Calculated properties

| compound | symmetry | case | functional | remark | result |
|---|---|---|---|---|---|
| ZrB2 | No. 191 | diffusion of interstitial Mn | RPBE on r²SCAN geometries | not checked against measurements | migration barrier within the (001) plane 1.42 eV; migration barrier in all three dimensions 1.67 eV; ΔE (true interstitial − most stable form, on a host atom's site) 0.67 eV; activation energy for migration as a true interstitial, with no stop on a host atom's site 0.74 eV |
| NbC | No. 225 | vacancy-mediated Cr diffusion, on the Nb sublattice, in a pair with one Nb vacancy | r2SCAN | not checked against measurements; activation energies built on it missed their lab check | migration barrier in all three dimensions 4.68 eV; energy of the highest solute–vacancy exchange transition state above the lowest-energy solute–vacancy pair 3.22 eV |